[dielectric-dependent PBE0] GaN covered by Sc0.7La0.3O1.5 (remark: a learned potential made the glass): theoretical dielectric film band gap (Eg) = 5.739 eV
[r²SCAN with HSE06 band edges] TiH2 on AlGaAs2(001) (remark: this method failed its lab check): Schottky barrier to the conduction band = 0.82 eV, Schottky barrier to the valence band = 0.92 eV
[r²SCAN+rVV10] CoSi2 (111) (fluorite type)/Ta (110) interface: interfacial separation = 2.01 Å
[DFT-r2SCAN] RuW on amorphous Al2O3 (remark: a learned potential made the glass): metal work function after separation from the dielectric = 4.340 eV, work of separation W_sep without relaxation = 2.148 J m-2
[r²SCAN+rVV10] Ti3Ge (110)/Si2N2O (110): minimum interfacial distance = 1.91 Å, interfacial dipole shift = -0.61 eV
[r²SCAN with HSE06 band edges] V3Ge/Si (110): Schottky barrier to the conduction band = 0.32 eV, Schottky barrier to the valence band = 0.79 eV
[HSE06 + SOC] GaAs/Al0.875Ga0.125As0.4375P0.5625 interface, (001) orientation, at the in-plane lattice constant of GaAs: ΔEc (Al0.875Ga0.125As0.4375P0.5625 relative to GaAs) = -0.110 eV, ΔEv (GaAs relative to Al0.875Ga0.125As0.4375P0.5625) = 0.696 eV, theoretical energy gap of GaAs = 1.304 eV, theoretical energy gap of Al0.875Ga0.125As0.4375P0.5625 = 1.890 eV
[r²SCAN+rVV10 with HSE06 band edges] ZnWO4 (111)/Sr3SiO5 (101) stack: ΔEv (ZnWO4 relative to Sr3SiO5) = -0.98 eV, ΔEc (ZnWO4 relative to Sr3SiO5) = -2.24 eV
[DFT-r2SCAN] ScIn3/β-Ga2O3 (001): interface energy E_int = -2.34 J m-2
[r²SCAN+rVV10] P-1 HfZrO4(001) on Im-3m Nb(100) (remark: this method missed its lab check): film-normal component of the film material's bulk static dielectric tensor = 15.5, bulk ε∞,zz of the film material (z along the film normal) = 4.53
[r²SCAN+rVV10 with HSE06 band edges] InSe (0001) (P-6m2)/Zn3Mo2O9 (001) stack: ΔEv (InSe relative to Zn3Mo2O9) = 1.33 eV, ΔEc (InSe relative to Zn3Mo2O9) = -1.97 eV
[r²SCAN+rVV10] Ta2C (0001)/GaTe (20-1): minimum interfacial distance = 2.65 Å, interfacial dipole shift = 0.57 eV